First-principles data

Crystal, Symmetry, Theory, DOS effective mass m_d* of the conduction band [m0], Conduction band effective density of states N_c at 300 K [cm^-3], Energy difference between the first and second conduction bands [eV], m_h* [m0], Hole density-of-states effective mass [m0], Effective valence band density of states (300 K) [cm^-3]
Lu1 O6 Sb1 Sr2, #148, r²SCAN, 0.40, 6.3e+18, 2.00, 1.7, 4.6, 2.5e+20